DFT results

Formula, Symmetry, System, Method, Remark, Result
Mo2Ta2Se3Te5, -, sheet, GGA-PBE, doubtful, workfunction 4.67 eV
MnFe3, "Pmm2, orthorhombic", -, GGA-PBEsol, without LO-TO splitting, ω_max(Γ) 323 cm^-1
Au2AgSn2, "I4_1/amd, tetragonal", -, GGA-PBEsol, -, average DOS within approximately ±0.2 eV of the Fermi level 0.349 states/eV per atom
ZnSnAl4O8, "C2/m, monoclinic", -, GLLB-SC, -, theoretical band gap 1.67 eV